{"formula": "the reactant complex of the gas-phase insertion MoOCl4 + SiCl2 → MoO(SiCl3)Cl3", "case": "singlet", "xc": "ωB97X-D3(BJ)", "entropy at 298 K and 1 bar relative to the separated reactants [J/(mol K)]": -162.2, "Mo-Cl distance (additional bond between the two reactants) [Å]": 2.75, "Mo-Cl Mayer bond order (additional bond between the two reactants)": 0.43, "total Hirshfeld charge on the first reactant's atoms [e]": 0.13}
{"formula": "Me-amd overlayer on the Cu(111) surface", "case": "0.9 nm² cell, Me-amd: N,N'-dimethylacetamidinate", "xc": "optB88-vdW//rev-vdW-DF2", "remark": "not checked against measurements", "mean formation energy per adsorbate (1.1 per nm², against CH4(g), NH3(g) and H2(g)) [eV]": 3.61, "mean formation energy per adsorbate (2.2 per nm², against CH4(g), NH3(g) and H2(g)) [eV]": 3.55, "mean formation energy per adsorbate (3.3 per nm², against CH4(g), NH3(g) and H2(g)) [eV]": 3.70, "mean formation energy per adsorbate (4.4 per nm², against CH4(g), NH3(g) and H2(g)) [eV]": 4.31}
{"formula": "isolated W adatom on Ru(0001) under 1.5% biaxial tensile strain", "xc": "PBEsol", "remark": "the same calculation in r2SCAN+rVV10 missed its lab check on metal adatoms", "adsorption energy from the free atom (negative if bound) [eV]": -7.797}
{"formula": "one Pd atom on suspended graphene containing a single C vacancy", "xc": "HSE06+rVV10 on r²SCAN+rVV10 geometries", "remark": "not checked against measurements; leaving the opening costs more", "barrier to pass through the sheet from where it lands [eV]": 3.46}
{"formula": "α-cristobalite SiO2(101) with 4.9 single silanols per nm²", "case": "reaction O-ZrCl3* + H2O + H2O → O-ZrCl2(OH)* + HCl + H2O (co-reactant's ligand exchange; following O-H* + ZrCl4 → O-ZrCl3* + HCl; the grafted Zr is bonded to one O and one OH of the surface), 1.63 nm² cell", "xc": "transition-state theory on ωB97M-V//r²SCAN+rVV10 with a CCSD(T) cluster correction", "remark": "r2SCAN+rVV10 missed its lab check on barriers; the products lie above the transition state", "log10 of the rate constant of crossing the barrier in s⁻¹ (from the adsorbed state, 100 °C)": -4.1, "log10 of the rate constant of crossing the barrier in s⁻¹ (from the adsorbed state, 200 °C)": -0.3, "log10 of the rate constant of crossing the barrier in s⁻¹ (from the adsorbed state, 300 °C)": 2.2, "log10 of the rate constant of crossing the barrier in s⁻¹ (from the adsorbed state, 400 °C)": 4.0}
{"formula": "H-terminated Si(001)-(2×1) except at the reaction site", "case": "reaction Br* + H* → HBr(g) (recombinative desorption) at neighbouring atoms of two dimers in one row (Si-Br and Si-H), in-plane supercell area 2.36 nm²", "xc": "rev-vdW-DF2//r²SCAN+rVV10", "remark": "r2SCAN+rVV10 missed its lab check on barriers", "activation barrier [eV]": 2.71, "reverse barrier (from the adsorbed products) [eV]": -0.06, "overall barrier (largest rise from any state to a later one, desorption included) [eV]": 3.17}
{"formula": "F-decorated O vacancy near the interface of amorphous SiO2 on amorphous InGaZnO4 (interface model 2)", "case": "a-InGaZnO4 side of interface 1, d = 3.2 Å", "xc": "HISS", "remark": "one site in one model; a nearby site is lower; a lower state of another sort isn't counted; a lower structure may be missing; includes a wider rearrangement of the stack; not checked against measurements", "passivation reaction energy (negative if exothermic) exchanging atoms with F2 molecules (Fermi level at mid-gap of amorphous InGaZnO4) [eV]": -5.12, "passivation reaction energy (negative if exothermic) from HF, releasing 1/2 H2 (Fermi level at mid-gap of amorphous InGaZnO4) [eV]": -2.08}
{"formula": "R-stacked bilayer BN switching from Ab Bc to Ab Ca stacking by interlayer sliding", "case": "out-of-plane pressure of 0.5 GPa, stacking labeled bottom to top, anions in uppercase", "xc": "r²SCAN+rVV10", "remark": "not checked against measurements", "2D elastic constant C11 of one layer [N/m]": 304.7, "2D elastic constant C12 of one layer [N/m]": 64.7}